First-principles data

| crystal | symmetry | case | functional | result |
|---|---|---|---|---|
| Mo₂TaB₂ | P4/mbm | neutral tantalum vacancy, Ta-rich | r2SCAN | E_f (unrelaxed) 2.03 eV; ΔM_net 0.0 μB |
| Al₃RuSc₂ | P6₃/mmc | neutral aluminum vacancy, Al-rich | r2SCAN | E_f (unrelaxed) 2.78 eV; ΔM_net -0.4 μB |
| AlGa₇O₁₂ | P1̄ | neutral aluminum vacancy, Al-rich | r2SCAN | E_f (unrelaxed) 14.66 eV; ΔM_net 3 μB |
| FeSn2 | I4/mcm | neutral Fe vacancy, Fe-rich | r2SCAN | E_f (unrelaxed) 0.76 eV; ΔM_net 2.4 μB |
| Rh₃Si₄ | Pnma | neutral silicon vacancy, site 4c at 0.45 0.25 0.98, Si-rich | r2SCAN | E_f (unrelaxed) 2.18 eV; ΔM_net 0.0 μB |
| brucite Mg(OH)2 | P-3m1 | neutral H vacancy, H-rich | r2SCAN+rVV10 | E_f (unrelaxed) 3.12 eV; ΔM_net 1 μB |
| Al₄Zr₂C₅ | R3̄m | neutral carbon vacancy, site 6c at 0 0 0.14, C-rich | r2SCAN | E_f (unrelaxed) 0.87 eV; ΔM_net 0.0 μB |
| Mg2GeSiN4 | Pmn21 | neutral Mg vacancy, Mg-rich | r2SCAN | E_f (unrelaxed) 6.93 eV; ΔM_net 2 μB |
| Ni₁₆Mn₆P₇ | Fm3̄m | neutral phosphorus vacancy, site 24d at 0 0.25 0.25, P-rich | r2SCAN | E_f (unrelaxed) 3.48 eV; ΔM_net 0.0 μB |
| CuBaF₄ | Cmc2₁ | neutral copper vacancy, Cu-rich | r2SCAN | E_f (unrelaxed) 5.25 eV; ΔM_net 3 μB |
| CuP₁₀ | P1̄ | neutral copper vacancy, site 2i at 0.23 0.82 0.75, Cu-rich | r2SCAN+rVV10 | E_f (unrelaxed) 1.67 eV |
| orthorhombic MnCoSi | Pnma | neutral Co vacancy, Co-rich | r2SCAN | E_f (unrelaxed) 2.03 eV; ΔM_net -1.1 μB |